{"formula": "tetragonal perovskite rubidium tantalate", "xc": "r2SCAN meta-GGA", "shear modulus G [GPa]": 95, "Young's modulus [GPa]": 232}
{"formula": "CaV2O6", "sg": "Pmn21", "case": "start: r²SCAN, carriers: electrons", "xc": "G0W0@r²SCAN", "remark": "or more", "G₀W₀ conduction-band effective mass in the heavy-mass direction [m_0]": 50}
{"formula": "CaFeO3 (calcium ferrate(IV))", "sg": "Pnma", "xc": "a learned potential, quasi-harmonic to first order, on a structure that the potential relaxed and DFT didn't", "coefficient of linear thermal expansion parallel to c at 300 K (machine learning force field) [ppm/°C]": 17.8}
{"formula": "ordered W0.75Mo0.25Se2", "sg": "P-6m2", "xc": "Boltzmann equation in r²SCAN+rVV10", "r2SCAN BTE coherent share of κ_lat at 300 K [%]": 0.00, "r2SCAN Boltzmann-transport lattice thermal conductivity anisotropy (highest/lowest direction) at 300 K": 38.61, "lattice thermal conductivity along the least conductive direction at 300 K (BTE, r2SCAN) [W m⁻¹ K⁻¹]": 1.40, "mean fractional phonon linewidth at T = 300 K from r²SCAN Boltzmann transport calculations [%]": 0.20, "average lattice thermal conductivity at 300 K from the Boltzmann transport equation with r2SCAN [W m⁻¹ K⁻¹]": 36.39}
{"formula": "Mg2HgIn2SnGe2P8", "sg": "P-4", "xc": "r2SCAN meta-GGA", "volume [Å³ per atom]": 24}
{"formula": "Zr3TaN4", "sg": "Pm-3m", "xc": "r2SCAN meta-GGA", "ρ [g/cc]": 9.09, "energy above the lowest-energy combination of other phases [meV/atom]": 121, "cohesive energy [eV atom⁻¹]": 7.21, "N(E_F) [per eV per atom]": 0.36}
{"formula": "ordered LuI0.5Br2.5", "sg": "Cc", "case": "temperature: 300", "xc": "Boltzmann equation in PET-MAD, on a structure that the potential relaxed and DFT didn't", "MLIP-BTE ⟨κ_lat⟩ at 300 K [W m⁻¹ K⁻¹]": 0.69, "BTE-calculated κ_latt in the direction of easiest heat flow at 300 K (ML interatomic potential) [W m⁻¹ K⁻¹]": 1.00, "lattice thermal conductivity along the least conductive direction at 300 K (BTE, machine-learned potential) [W m⁻¹ K⁻¹]": 0.42, "κ_ph anisotropy ratio (max/min, 300 K, MLFF + BTE)": 2.39, "Tr(κ_L)/3 of the isotope-pure crystal at 300 K from the phonon Boltzmann equation with an ML interatomic potential [W m⁻¹ K⁻¹]": 0.69, "avg. phonon linewidth/frequency (300 K, BTE, ML potential) [%]": 2.74}
{"formula": "La2O3", "sg": "P-3m1", "case": "temperature: 300", "xc": "Boltzmann equation in PET-MAD, on a structure that the potential relaxed and DFT didn't", "fractional contribution of the wave-like channel to κ_ph at T = 300 K from the BTE using a machine-learning potential (MLP) [%]": 7.52, "relative contribution of four-phonon processes to the scattering of heat-carrying modes at 300 K, from the Boltzmann transport equation with a machine-learned potential [%]": 14.2, "phonon mean free path at 50% cumulative lattice thermal conductivity at 300 K (BTE, machine-learning potential) [nm]": 7.6, "lattice contribution to the a-axis thermal conductivity at 300 K (MLFF + BTE) [W m⁻¹ K⁻¹]": 3.88, "MLIP-BTE κ_l ∥ b at 300 K [W m⁻¹ K⁻¹]": 3.88, "κ_L,c(300 K) from MLIP + phonon BTE [W m⁻¹ K⁻¹]": 3.17}